formula & space group & case & functional & remark & result \\
\hline
protolytic elimination of CH4 from WH(CH3)5 + H2 to form WH2(CH3)4 in the gas phase & - & - & ωB97X-D3(BJ) & - & ΔSr(T = 298 K, P = 1 bar) 30.7 J/(mol K); ZPE contribution to the enthalpy of reaction 14.4 kJ mol⁻¹ \\
elementary step cyclo[C(CH)CHCHCHCH]* + O* -> cyclo[C(C)CHCHCHCH]* + OH* on the Rh(100) surface & - & - & rev-vdW-DF2 & this method missed its lab check & activation energy relative to the separately adsorbed reactants 1.08 eV \\
orthorhombic AlCu3 & Pmmn & unsupported (001) film with a thickness of 1.34 nm, made, a shorter than b, 12 atomic layers, Al/Cu-terminated on both faces, cut 0.77 Å above the next Cu layer & PBEsol on rescaled r²SCAN geometries & this method missed its lab check on elements' work functions & electron work function 4.49 eV \\
monoclinic ZrO2 & P21/c & Cl substituting for O (ClO), oxygen site having 3 zirconium neighbours, mean distance 2.09 Å, excess of spin-up over spin-down worth 0 μB at charge +1 and 1 μB at charge 0 & HSE06 & - & ε(+/0) − Ev 4.89 eV; Ec − ε(+/0) 0.40 eV \\
reaction in which OH⁻ cleaves the B–O bond of the borosilicate glass model fragment B(OH)2-OSi(OH)3 in an aqueous medium & - & explicit solvation by 6 further H2O, 1 mol dm⁻³ etchant, by an associative mechanism & ωB97M-V/SMD//B3LYP-D4 & this method missed its lab check; the change with temperature is unreliable & effective activation Gibbs energy at 80 °C (maximum rise above the lowest preceding minimum, reactants included) 41.6 kJ mol⁻¹; log10 of the Eyring rate constant per bond (s⁻¹) at 80 °C and 1 M etchant 6.7 \\
alpha-Ge & - & pair made of a substitutional Bi atom and a substitutional P atom (BiGe–PGe), at the measured lattice, charge +1, spin 1/2, about Cs symmetry, nucleus: Ge with 3 Ge at 2.43 Å and 1 Bi at 2.70 Å, 4.48 Å from the atom with the most spin & HSE06 & this charge is never the stable one; rough, as it's sensitive to the k-mesh; the isotropic part lacks core polarization & smallest-magnitude principal value of the ⁷³Ge hyperfine tensor -0.18 MHz; ⁷³Ge hyperfine principal value A2 (ordered by magnitude) -0.41 MHz; largest-magnitude principal value of the ⁷³Ge hyperfine tensor -10.6 MHz \\
monoclinic HfO2 & - & pair made of Sc substituting for Hf and Sc substituting for Hf (ScHf–ScHf), charge -1, spin 1/2, about C1 symmetry, nucleus: O with 3 Hf at 2.04 to 2.18 Å, 2.71 Å from the atom with the most spin & PBEsol on HSE06 geometries & this charge is never the stable one; the sign means little, as η is near 1 & ¹⁷O NQCC 1.20 MHz \\
Cr/o-ZrO2/Cr stack in short circuit ((001)-oriented Pca2_1 film, (110)-oriented metal) & - & monodomain film of 8 cation layers, body-centered cubic chromium strained to match it, abrupt interfaces, cubic fluorite as the nonpolar reference & PBEsol on r²SCAN+rVV10 geometries & the same calculation in r2SCAN+rVV10 missed its lab check; includes any change in the interface's bonding & switching-induced shift of the electron injection barrier (P away from minus toward the electrode) 0.15 eV \\
otherwise adsorbate-free Si0.5Ge0.5(001) 2×1 surface, epitaxially strained to Si (−2.0%) & - & reaction SiHCl* → SiH* + Cl* (decomposition of an adsorbed fragment; the group's Cl moves to a surface Si atom that is two bonds from its site) bridging the two atoms of one dimer (Si and Si), cell cross-section 2.36 nm² parallel to the surface & r²SCAN+rVV10 & not checked against measurements; one random arrangement of the alloy & reaction energy 0.01 eV \\
(101) surface of low cristobalite (SiO2) carrying 2.4 Me3SiO and 2.4 OH groups per nm² & - & band of the antisymmetric deformation of CH3 bonded to Si (10 modes per cell) at the reacting site after the step O-H* + SiMe3(NMe2) → O-SiMe3* + HNMe2, cell covering 1.6 square nanometres & rev-vdW-DF2 & not checked against measurements; one of several forms of this termination; the product may have lower forms & infrared intensity per cell for polarization perpendicular to the surface 7.3 km/mol \\
amorphous In-Ga oxide (In:Ga = 1:1) & - & O atom (bonded to 1 In and 2 Ga; 2.75 Å from the defect) at an O vacancy with one H 2.5 Å away (charge -1; as H on metal; the missing O was bonded to 3 In; the metals nearest to the vacant site are In at 1.6 Å, In at 1.9 Å, In at 2.2 Å, Ga at 3.2 Å and In at 3.5 Å) & r2SCAN & not checked against measurements; a learned potential made the glass; metals trap two of the electrons, and in HSE06 such forms are almost never as stable as charge +1; without the cell's charged background, about 0.2 eV higher per unit of positive charge; with the core hole its sign may differ & O 1s binding energy shift in the initial-state approximation, relative to the O mean in the pristine film 0.30 eV; initial-state O 1s core-level shift (CLS) from the same atom's binding energy in the pristine structure -0.04 eV \\
ferroelectric NbLiO3 & - & vanadium substituting for Nb & HSE06 & this method missed its lab check on levels & ZPL (h⁺ capture at q = -1) 3.18 eV; Franck–Condon shift for hole capture at charge -1 1.39 eV; mean phonon energy Eph for capture of a hole by the -1 charge state 76 meV; lower bound on the electron–phonon coupling strength (Huang–Rhys S) for hole capture at defect charge -1 18.3; classical hole capture barrier (q = -1) 0.57 eV; vertical emission energy for radiative hole capture by the -1 state 1.79 eV \\
(010) surface of YF3 & - & reaction Y* + 3 F* + 2 HI(g) → Y vacancy + YFI2(g) + 2 HF(g) at a top Y atom (originally bonded to 8 F), simulation cell with a 1.66 nm² cross-section parallel to the surface & HSE06-D3(BJ)//r²SCAN+rVV10 & r2SCAN+rVV10 missed its lab check on which materials etch & overall ΔE per removed atom 5.90 eV \\
the aqueous cleavage of the Si-Si bond of Si(OH)2-Si on an edge of a ten-atom cage cut from silicon and capped with H, as on a (100) face (a cluster model of silicon) by acid hydrolysis with H3O⁺ & - & 3 further explicit waters, etchant at 1 mol/L, direct path with no adduct & ωB97M-V/SMD//B3LYP-D4 & this method missed its lab check; probably too high, as the hydronium must stay beside the bond & effective activation Gibbs energy at 25 °C (maximum rise above the lowest preceding minimum, reactants included) 120.3 kJ mol⁻¹; log10 of the Eyring rate constant per bond (s⁻¹) at 25 °C and 1 M etchant -8.3; log_10 of the second-order transition-state theory rate constant per bond in M⁻¹ s⁻¹ (25 °C, dilute limit) -8.3 \\
aqueous cleavage of the Ge-Ge bond of GeH3-GeH3 (a cluster model of germanium) by water (helped by H3PO4) & - & extra explicit H2O: 3, etchant: 1 mol/L, pathway: direct, no adduct & ωB97M-V/SMD//B3LYP-D4 & this method missed its lab check; ωB97M-V's barriers for Ge and SiGe are far above those from measured etch rates & effective activation Gibbs energy at 25 °C (maximum rise above the lowest preceding minimum, reactants included) 177.1 kJ mol⁻¹; log10 of the Eyring rate constant per bond (s⁻¹) at 25 °C and 1 M etchant -18.2; log_10 of the second-order transition-state theory rate constant per bond in M⁻¹ s⁻¹ (25 °C, dilute limit) -18.2 \\
clean (100)-oriented TiN surface & - & surface Ti atom (bonded to 5 N, and to S of the adsorbate; 0.4 Å above the adsorbate-free surface's top heavy atom) beside adsorbed atomic S, coverage 0.86 × 10¹⁴ cm⁻² & PBEsol ΔSCF on r²SCAN+rVV10 geometries & its lab check passed, but had no case like this; its calibration, in a metal, may not carry over; a bond of the surface opens & binding energy of the Ti 2p3/2 photoemission line (zero at the Fermi level, calibrated using one measured line) 455.07 eV \\
clean (001) face of TiSi2 in the C54 structure & - & C atom (bonded to F, and to 2 Si and 2 Ti of the surface) of intact adsorbed CF, coverage 0.64 × 10¹⁴ cm⁻² & r²SCAN+rVV10 & the thin slab distorts; the surface is metastable, as it has a lower form; at best metastable, as a reacted form is lower & C–F bond length 1.40 Å; C(adsorbate)-Si(surface) bond distance 1.86 Å; C(adsorbate)-Ti(surface) bond distance 2.45 Å; height above the topmost non-hydrogen atom of the adsorbate-free surface 0.9 Å \\
gas-phase electron-impact process MoCl5·thf + e⁻ → MoCl5 + thf⁺ + 2 e⁻ & - & thf: tetrahydrofuran & r²SCAN-D4//ωB97X-D3(BJ) & not checked against measurements & 0 K thermochemical threshold energy 9.79 eV \\
bare β-Si3N4(0001) & - & surface N atom (bonded to 3 Si, and to Si of the adsorbate; 1.5 Å below the adsorbate-free surface's top heavy atom) beside reacted Si2Cl6 (split into Cl4Si2 (on N and Si) and 2 × Cl (on Si)), coverage 0.67 per nm² & r²SCAN ΔSCF on r²SCAN+rVV10 geometries & its lab check passed, but had no case like this; the surface is metastable, as it has a lower form; other products may be lower & N 1s binding energy (referenced to the vacuum level of the adsorbate-free surface, calibrated to one measured line) 403.90 eV; N 1s CLS relative to the substrate component 1.26 eV; initial-state part of BE(N 1s) − BE(substrate N 1s) 1.46 eV; final-state contribution to the N 1s core-level shift relative to the substrate peak -0.20 eV \\
acid hydrolysis of the Si–Ge bond in the SiGe cluster model Si(GeH3)2(OH)-GeH3 by aqueous H3O⁺ & - & extra explicit H2O: 3, etchant: 1 mol/L, pathway: direct, no adduct & ωB97M-V/C-PCM//B3LYP-D4 & this method missed its lab check; the change with temperature is unreliable; probably too high, as the hydronium must stay beside the bond; ωB97M-V's barriers for Ge and SiGe are far above those from measured etch rates & log10 of the Eyring rate constant per bond (s⁻¹) at 80 °C and 1 M etchant -13.5; log10 of the Eyring rate constant per bond (s⁻¹) at 160 °C and 1 M etchant -10.7 \\
substitutional Mg on the Ga site at the 180° domain wall lying in the (11-20) plane of wurtzite GaN & - & inversion domain boundary of armchair type, q = -1, areal defect density 1/(114 Å²) & HSE06 on r²SCAN+rVV10 geometries & not checked against measurements; uncorrected for its images' field, which can attract the wall & binding energy between defect and domain wall, Eb > 0 for attraction 0.026 eV; energy difference between the two domains (absolute value) 0.000 eV \\
Pt & Fm-3m & interstitial Br, most stable site, Br next to 4 Pt & r2SCAN & run without spin, though r2SCAN would give the crystal moments & nearest Br–Pt separation 2.23 Å; shortest distance from Br to any Pt site of the undistorted host lattice 1.70 Å \\
a-Ga-Zn-O (cation ratio Ga:Zn = 2:1) & - & O atom (bonded to 2 Ga and 1 Zn; 2.54 Å from the defect) at interstitial H (charge -1; as a hydroxyl; nearest metals Ga at 2.3 Å, Zn at 2.4 Å, Ga at 2.5 Å, Ga at 2.5 Å and Zn at 2.7 Å) & LAK on r²SCAN geometries & such values missed their lab check; a learned potential made the glass; metals trap two of the electrons; includes a lasting rearrangement of the glass & C_Q(¹⁷O) 4.93 MHz \\
encounter complex in the gas-phase protolytic reaction of TaBr5 with CH3CH2OH yielding Ta(CH3CH2O)Br4 and HBr & - & multiplicity = 1 & ωB97M-V//ωB97X-D3(BJ) & not checked against measurements & enthalpy at 298 K with respect to the infinitely separated reactants -91.5 kJ mol⁻¹ \\